Simulation summary

According to PBEsol on rescaled r²SCAN geometries, the W-P pair (W on Cu's site and P on Cu's site) in Cu (Fm-3m) (108-site supercell, 3.62 Å apart, on lattice sites 3.57 Å apart, sharing 4 host neighbours) (remark: the same calculation in r2SCAN missed its lab check on indium's pairs in Cu and Ag) has a binding energy E$_{b}$ (positive values indicate an attractive interaction) of -0.132 eV.